DFT results

harmonic transition-state theory on optB88-vdW//rev-vdW-DF2 run on reaction Mo(PhEt)2* → Mo(cyclo[C(CHCH3)CHCHCHCHCH])(PhEt)* + H* on Mo(321) precovered with 0.6 PhEt per nm², 1.67 nm² cell, PhEt: ethylbenzene (remark: the same calculation in rev-vdW-DF2 missed its lab check on clean surfaces' barriers; any barrier to entering the layer is left out; may be too fast, as any rise to the separated fragments isn't counted) finished: base-10 logarithm of the reaction probability per incident gas molecule at 300 °C, if not blocked by the layer = 0.0
harmonic transition-state theory on RPBE//rev-vdW-DF2 run on H abstraction from (CH3)2NNH2* forming CH3N(CH2)NH2* and H* on Ru(0001) functionalized with 2.5 acac per nm², 1.59 nm² cell, acac: acetylacetonate (remark: any barrier to entering the layer is left out; may be too fast, as any rise to the separated fragments isn't counted) finished: base-10 logarithm of the reaction probability per incident gas molecule at 300 °C, if not blocked by the layer = -12.7
harmonic transition-state theory on optB88-vdW//rev-vdW-DF2 run on H abstraction from HCOOH* forming HCOO* and H* on Ir(111) functionalized with 3.1 acac per nm², 1.61 nm² cell, acac: acetylacetonate (remark: the same calculation in rev-vdW-DF2 missed its lab check on clean surfaces' barriers; the layer has a lower arrangement that the search missed; counts from the reactant's rearranged layer; the top may be too high, as its layer is in a higher form than the reactant's; the search may have missed a lower arrangement of the layer; any barrier to entering the layer is left out) finished: base-10 logarithm of the reaction probability per incident gas molecule at 300 °C, if not blocked by the layer = -4.8
harmonic transition-state theory on rev-vdW-DF2 run on reaction Rh(cod)(Cp)* → Rh(cyclo[CH2CH2CHCHCH2CHCHCH])(Cp)* + H* on Rh(211) precovered with 7.9 NH per nm², 1.78 nm² cell, cod: 1,5-cyclooctadiene (remark: this method missed its lab check on clean surfaces' barriers; any barrier to entering the layer is left out; may be too fast, as any rise to the separated fragments isn't counted) finished: base-10 logarithm of the reaction probability per incident gas molecule at 300 °C, if not blocked by the layer = -6.7
harmonic transition-state theory on rev-vdW-DF2 run on SiHCl3* → SiCl3* + H* over Si-terminated TaSi2(10-12) in the presence of 7.9 CH3 per nm², cell cross-section 1.53 nm^2 (remark: this method missed its lab check on clean surfaces' barriers; the layer has a lower arrangement that the search missed; the surface itself rearranges; the barrier may be too low, as DFT didn't follow the whole path; may be too fast, as any rise to the separated fragments isn't counted) finished: base-10 logarithm of the reaction probability per incident gas molecule at 300 °C, if not blocked by the layer = -8.7
harmonic transition-state theory on rev-vdW-DF2 run on the reaction SiH2I2* → SiH2I* + I* on Si-terminated tetragonal MoSi2(112) precovered with 6.5 Br per nm², 1.24 nm² cell (remark: this method missed its lab check on clean surfaces' barriers; the layer has a lower arrangement that the search missed; the barrier may be too high, as the path starts above the reactants' lowest state; the surface itself rearranges; the layer rearranges into a higher form than its reference, and a lower one may exist) finished: base-10 logarithm of the reaction probability per incident gas molecule at 300 °C, if not blocked by the layer = -19.6
harmonic transition-state theory on RPBE//rev-vdW-DF2 run on reaction Sc(Me-amd)3* → Sc(Me-amd)2* + Me-amd* on Al/Sc-terminated Al3Sc(111) precovered with 2.5 CH3CH(CH2)CH3 per nm², 2.03 nm² cell, Me-amd: N,N'-dimethylacetamidinate (remark: may be too fast, as any rise to the separated fragments isn't counted) finished: base-10 logarithm of the reaction probability per incident gas molecule at 300 °C, if not blocked by the layer = -43.0
harmonic transition-state theory on r2SCAN+rVV10//rev-vdW-DF2 run on the reaction Al(CH3)2Cl* → Al(CH3)2* + Cl* on Al-terminated RuAl(100) precovered with 2.5 Me-amd per nm², 1.61 nm² cell, Me-amd: N,N'-dimethylacetamidinate (remark: the same calculation in rev-vdW-DF2 missed its lab check on clean surfaces' barriers; the saddle has no imaginary mode on a rigid slab; the layer rearranges into a higher form than its reference, and a lower one may exist; any barrier to entering the layer is left out; may be too fast, as any rise to the separated fragments isn't counted) finished: base-10 logarithm of the reaction probability per incident gas molecule at 300 °C, if not blocked by the layer = 0.0